formula; space group; case; measured; functional; remark; result
wurtzite CdS; -; ε_[11-20] = -2%, uniaxial; "unstrained CdS (P63mc): thermal conductivity 20 W/(m K) (300 K, approximate), thermal conductivity 20 W/(m K) (along c, 300 K); unstrained CdS (greenockite, P63mc): thermal conductivity 14 W/(m K) (in the basal plane)"; r²SCAN; -; "lowest optical phonon at the zone centre (negative if imaginary) 40.40 cm⁻¹; mean lattice thermal conductivity at 300 K 13.66 W/(m K); lattice thermal conductivity across the c axis at 300 K 13.44 W/(m K); lattice thermal conductivity along the c axis at 300 K 14.10 W/(m K); mean lattice thermal conductivity at 300 K with a single isotope of each element 14.36 W/(m K)"
LaAuZn2; R3m, rhombohedral; -; -; MACE-MPA-0 (machine-learned potential); -; volume 22.2 Å³ per atom
Ba2B2S5; P1, triclinic; -; -; PBEsol; -; mean electron mass 1.65 electron masses
Ga5PAsSb3; R3m, rhombohedral; -; -; r2SCAN+rVV10; -; energy of formation -0.25 eV per atom
K2CaH3F; Immm, orthorhombic; +1% equibiaxial strain in (001); -; PBEsol+D4; without LO-TO splitting; top optical phonon 1242 cm⁻¹
ZrSn3S8; R-3m, rhombohedral; -; -; GAM; -; mean electron mass 0.53 electron masses
IrPdGe; P-62m; -; -; PBEsol; -; "density of states within about 0.2 eV of the Fermi level 0.656 states/eV per atom; shear modulus (Hill average) 52.65 GPa; Young's modulus (Hill average) 146.2 GPa; elastic constant C11 300.6 GPa; elastic constant C12 223.0 GPa; elastic constant C13 176.5 GPa"
BaEu4Cd; P4/mmm, tetragonal; at the lattice parameters of BaEu4Y; -; r²SCAN; doubtful: it relaxed to a cell whose proportions differ from the given one's by over 8%; net moment 5.12 μB per atom